Within r2SCAN+rVV10, Cd2MgRbCsTe4 (Ima2) is found to have a density of 4.91 g/cm³, an E_hull (compound itself excluded from the hull) of 3 meV per atom and an atomisation energy per atom of 2.75 eV/atom.
Sn2As5 (tin arsenide) (C2/m) was studied in r²SCAN, where its mean atomic volume equals 27.5 Å³/atom.
Within r²SCAN, Er2SiO4Se (Pbcm) is found to have a bulk modulus B_0 of 125 GPa.
Within r²SCAN, the ordered Ga0.5Al0.5N (01-18) surface (R3m) is found to have a surface energy per unit area of 2.26 J/m2.
Within r²SCAN, V3TaHf3C3Cl8 (P3m1) is found to have a density of 5.94 g/cm³, an E_hull (compound itself excluded from the hull) of 53 meV per atom, an atomisation energy per atom of 5.61 eV/atom and a DOS at the Fermi level of 0.14 per eV per atom.
Within r²SCAN, BeSiPON3 (P21/m) (temperature: 300, grain: 20) is found to have a lattice thermal conductivity along the c axis at room temperature (BTE, r2SCAN) of 71.94 W/(m K).
SrCaPt2Cd (Pnma) was studied in phonons alone in r2SCAN, at 300 K, where its r2SCAN electron mean free path at room temperature equals 6.9 nm.
ordered K0.5Na0.5AlTe2 (P4/mcc) was studied in r2SCAN+rVV10, where its bulk modulus B_0 equals 25 GPa.
Within GGA-PBEsol, In7SnO12 (indium tin oxide) (R-3) is found to have a room-temperature resistivity of 10.3 μΩ·cm.
Within r²SCAN, Na2Gd3VW4O20 (I-4) (remark: the magnetic order is undecided) is found to have a largest site-resolved magnetic moment of 6.89 Bohr magnetons, a spontaneous magnetization of 0.21 T and a ferromagnetic stabilization energy relative to the lowest competing magnetic order of 0.0 meV per magnetic atom.
Within AMSET without the carriers' screening of phonons (r2SCAN's bands fitted to HSE06's, with spin-orbit coupling), ZnAg2GeTe4 (I-4) (temperature: 300, bands: hse06, carriers: electrons, doping: 19) is found to have an AMSET-calculated electron mobility μ_e at room temperature of 1630 cm2/V·s, a second-best-axis μ_n at room temperature computed with AMSET of 1471 cm2/V·s, a polar optical phonon (POP) fraction of intrinsic electron scattering at room temperature of 93 %, a Fröhlich scattering rate for electrons in the pristine material at room temperature of 8.2 per ps, an electron mobility at n = 10¹⁹ cm⁻³ and 300 K (AMSET) of 379 cm2/V·s and an electrical conductivity σ calculated with AMSET for 10¹⁹ cm⁻³ electron doping at room temperature of 607 S/cm.
Within r²SCAN, Ni2Cu3Zn4Ga (P4/mmm) is found to have a density of 8.73 g/cm³, an atomisation energy per atom of 3.16 eV/atom and a DOS at the Fermi level of 0.34 per eV per atom.
Within r²SCAN, Sc3TiN3 (scandium titanium nitride) (Cm) (spin-orbit: if heavy) is found to have a r2SCAN logarithmically averaged phonon energy ħω_log, with the spin-orbit coupling correction if any of 36.3 meV, a r2SCAN London penetration depth λ_L in the clean limit, including any SOC correction of 79 nm, an intrinsic coherence length ξ_0 (r²SCAN, SOC-corrected where applicable) of 317 nm, a superconducting gap variation across the Fermi surface (r2SCAN, SOC-corrected where applicable) of 142 % and a λ⟨ω²⟩ (r2SCAN, with any SOC correction) of 736 meV².
Ti5Mn6Ge7O30 (P-1) was studied in r2SCAN+U, where its frequency of the lowest-lying optic mode at the zone centre equals 87 cm-1.
Tm3As2S3 (I4/mmm) was studied in r²SCAN, where its density equals 7.50 g/cm³, its E_hull (compound itself excluded from the hull) equals 48 meV per atom and its DOS at the Fermi level equals 0.15 per eV per atom.
HoNiZnSi2 (holmium nickel zinc silicide) (I-4m2) was studied in r²SCAN, where its formation energy from the elements equals -0.68 eV/atom.